With rev-vdW-DF2, we obtain for solid Fe(C9H14P)(C5H5) (C9H14P has SMILES CC(C)(C)[PH+]=C1C=CC=C1) (crystal of discrete molecules, P212121, 4 f.u. per primitive cell) (remark: this method missed its lab check on differences between like compounds; probably too high, as the crystal has no thermal expansion or disorder) an entropy of sublimation at 298 K and 1 bar of 227 J/(mol K).